Computed values

When an In atom (bonded to 7 O; to 6 O without the defect; 3.88 Å from the defect) at an O vacancy (charge +2; the missing O was bonded to 3 In and 1 Zn; nearest metals In at 2.1 Å, In at 2.4 Å, In at 2.7 Å, Zn at 2.8 Å and Zn at 3.4 Å) in amorphous InGaZnO_x (In/Ga/Zn molar ratio 2/1/3) is calculated with LAK on r2SCAN geometries (remark: such values missed their lab check, which had only other elements; a learned potential made the glass; includes a lasting rearrangement of the glass), the quadrupole coupling C_Q of ¹¹⁵In is -181 MHz.
We ran HSE06 on r2SCAN geometries on an In atom (bonded to 6 O; 3.17 Å from the defect) at interstitial H (charge -1; as a hydroxyl; nearest metals Ga at 2.5 Å, In at 2.7 Å, In at 2.9 Å, In at 2.9 Å and In at 2.9 Å) in amorphous InGaZnO_x (In/Ga/Zn molar ratio 10/1/1) (remark: such values missed their lab check, which had only other elements; a learned potential made the glass; metals trap two of the electrons, and in HSE06 such forms are almost never as stable as charge +1) and found that its quadrupole coupling C_Q of ¹¹⁵In is -346 MHz.
When an In atom (bonded to 5 O; to 6 O without the defect; 3.58 Å from the defect) at interstitial H (charge -1; as a hydroxyl; nearest metals Zn at 2.4 Å, Ga at 2.6 Å, In at 2.7 Å, In at 2.8 Å and Ga at 3.0 Å) in amorphous In-Ga-Zn oxide (In:Ga:Zn = 2:3:1) is calculated with HSE06 on r2SCAN geometries (remark: such values missed their lab check, which had only other elements; a learned potential made the glass; it may ionize in a larger cell; metals trap two of the electrons, and in HSE06 such forms are almost never as stable as charge +1), the quadrupole coupling C_Q of ¹¹⁵In is -326 MHz.
We ran HSE06 on r2SCAN geometries on an In atom (bonded to 5 O; to 6 O without the defect; 2.01 Å from the defect) at an O vacancy (charge 0; the missing O was bonded to 3 In; nearest metals In at 1.7 Å, In at 1.9 Å, In at 2.0 Å, In at 3.6 Å and Zn at 3.7 Å) in amorphous In-Ga-Zn oxide (In:Ga:Zn = 3:1:1) (remark: such values missed their lab check, which had only other elements; a learned potential made the glass) and found that its quadrupole coupling C_Q of ¹¹⁵In is 194 MHz.
When an In atom (bonded to 6 O; 3.37 Å from the defect) at interstitial H (charge -1; as H on metal; nearest metals Zn at 1.8 Å, In at 2.0 Å, Zn at 2.8 Å, Zn at 3.0 Å and In at 3.0 Å) in amorphous In-Zn-O with In:Zn = 1:2 is calculated with DFT-r2SCAN (remark: such values missed their lab check, which had only other elements; a learned potential made the glass; usually not the lowest form at this charge), the quadrupole coupling C_Q of ¹¹⁵In is 196 MHz and the field-gradient asymmetry η is 0.24.
We ran HSE06 on r2SCAN geometries on an In atom (bonded to 5 O; 3.67 Å from the defect) at interstitial H (charge +1; as a hydroxyl; nearest metals In at 2.5 Å, Zn at 2.5 Å, Zn at 2.8 Å, In at 2.9 Å and In at 3.0 Å) in amorphous InGaZnO_x (In/Ga/Zn molar ratio 3/2/1) (remark: such values missed their lab check, which had only other elements; a learned potential made the glass) and found that its quadrupole coupling C_Q of ¹¹⁵In is -242 MHz.
When an In atom (bonded to 5 O; 3.93 Å from the defect) at interstitial H (charge -1; as a hydroxyl; nearest metals In at 2.4 Å, In at 2.6 Å, Zn at 2.7 Å, Zn at 2.7 Å and In at 2.8 Å) in amorphous In-Zn-O with In:Zn = 2:1 is calculated with HSE06 on r2SCAN geometries (remark: such values missed their lab check, which had only other elements; a learned potential made the glass; it may ionize in a larger cell; metals trap two of the electrons, and in HSE06 such forms are almost never as stable as charge +1), the quadrupole coupling C_Q of ¹¹⁵In is 197 MHz.
We ran HSE06 on r2SCAN geometries on an In atom (bonded to 6 O; 3.73 Å from the defect) at an O vacancy with one H 2.7 Å away (charge -1; as H on metal; the missing O was bonded to 1 In and 2 Zn; the metals nearest to the vacant site are Zn at 1.2 Å, Zn at 1.8 Å, In at 2.3 Å, Ga at 2.9 Å and Ga at 2.9 Å) in non-crystalline InGaZnO4 (remark: such values missed their lab check, which had only other elements; a learned potential made the glass; metals trap two of the electrons, and in HSE06 such forms are almost never as stable as charge +1; the sign means little, as η is near 1) and found that its quadrupole coupling C_Q of ¹¹⁵In is -312 MHz.
When an In atom (bonded to 6 O; 3.78 Å from the defect) at an O vacancy holding one H (charge +1; as H on metal; the missing O was bonded to 1 In and 2 Zn; nearest metals Zn at 1.9 Å, Zn at 2.0 Å, In at 2.1 Å, In at 3.3 Å and Ga at 3.4 Å) in amorphous InGaZnO_x (In/Ga/Zn molar ratio 3/1/2) is calculated with DFT-r2SCAN (remark: such values missed their lab check, which had only other elements; a learned potential made the glass), the quadrupole coupling C_Q of ¹¹⁵In is -256 MHz and the field-gradient asymmetry η is 0.38.
When an In atom (bonded to 6 O; 3.50 Å from the defect) at an O vacancy holding one H (charge -1; as H on metal; the missing O was bonded to 4 In; nearest metals In at 1.9 Å, In at 2.2 Å, In at 2.4 Å, In at 2.4 Å and In at 3.4 Å) in non-crystalline In2O3 is calculated with HSE06 on r2SCAN geometries (remark: such values missed their lab check, which had only other elements; a learned potential made the glass; it may ionize in a larger cell; metals trap two of the electrons, and in HSE06 such forms are almost never as stable as charge +1; includes a lasting rearrangement of the glass), the quadrupole coupling C_Q of ¹¹⁵In is -226 MHz.
We ran HSE06 on r2SCAN geometries on an In atom (with a share of the trapped electrons; neighbours O at 2.13, 2.16 and 2.22 Å; nearest metal In at 3.09 Å; 1.66 Å from the defect) at an O vacancy (charge 0; the missing O was bonded to 2 In and 2 Zn; nearest metals In at 1.7 Å, In at 2.0 Å, Zn at 2.1 Å, Zn at 2.5 Å and In at 3.6 Å) in amorphous In-Zn oxide (In:Zn = 1:1) (remark: such values missed their lab check, which had only other elements; a learned potential made the glass; the sign means little, as η is near 1) and found that its quadrupole coupling C_Q of ¹¹⁵In is -206 MHz and its field-gradient asymmetry η is 0.90.
We ran HSE06 on r2SCAN geometries on an In atom (bonded to 5 O; 3.44 Å from the defect) at an O vacancy with one H 3.5 Å away (charge -1; as H on metal; the missing O was bonded to 2 In and 1 Ga; the metals nearest to the vacant site are In at 1.7 Å, In at 1.8 Å, In at 2.1 Å, In at 3.0 Å and In at 3.6 Å) in amorphous InGaZnO_x (In/Ga/Zn molar ratio 4/1/1) (remark: such values missed their lab check, which had only other elements; a learned potential made the glass; it may ionize in a larger cell; metals trap two of the electrons, and in HSE06 such forms are almost never as stable as charge +1) and found that its quadrupole coupling C_Q of ¹¹⁵In is 282 MHz.
We ran HSE06 on r2SCAN geometries on an In atom (bonded to 5 O; 2.95 Å from the defect) at an O vacancy (charge +2; the missing O was bonded to 2 In and 2 Zn; nearest metals Zn at 2.1 Å, Zn at 2.5 Å, In at 2.5 Å, Zn at 2.9 Å and In at 2.9 Å) in amorphous In-Zn-O with In:Zn = 1:3 (remark: such values missed their lab check, which had only other elements; a learned potential made the glass; includes a lasting rearrangement of the glass; the sign means little, as η is near 1) and found that its quadrupole coupling C_Q of ¹¹⁵In is 279 MHz.
When an In atom (bonded to 4 O and 1 H; to 5 O without the defect; 2.18 Å from the defect) at an O vacancy holding two H (charge +2; as one H on metal and a hydroxyl; the missing O was bonded to 2 In and 1 Zn; nearest metals Zn at 1.8 Å, In at 2.2 Å, In at 2.5 Å, In at 3.4 Å and In at 3.4 Å) in amorphous In-Zn-O with In:Zn = 5:1 is calculated with HSE06 on r2SCAN geometries (remark: such values missed their lab check, which had only other elements; a learned potential made the glass), the quadrupole coupling C_Q of ¹¹⁵In is -265 MHz.
When an In atom (bonded to 6 O; 3.36 Å from the defect) at an O vacancy (charge +2; the missing O was bonded to 2 In and 1 Ga; nearest metals Ga at 2.6 Å, In at 2.6 Å, In at 2.8 Å, In at 3.2 Å and In at 3.4 Å) in amorphous In-Ga-O with In:Ga = 2:1 is calculated with LAK on r2SCAN geometries (remark: such values missed their lab check, which had only other elements; a learned potential made the glass; includes a lasting rearrangement of the glass), the quadrupole coupling C_Q of ¹¹⁵In is -253 MHz.
When an In atom (bonded to 4 O; to 5 O without the defect; 2.23 Å from the defect) at an O vacancy (charge 0; the missing O was bonded to 2 In and 1 Ga; nearest metals Zn at 1.5 Å, Ga at 1.8 Å, In at 2.2 Å, In at 2.4 Å and In at 3.7 Å) in amorphous InGaZnO_x (In/Ga/Zn molar ratio 1/2/1) is calculated with HSE06 on r2SCAN geometries (remark: such values missed their lab check, which had only other elements; a learned potential made the glass), the quadrupole coupling C_Q of ¹¹⁵In is -271 MHz.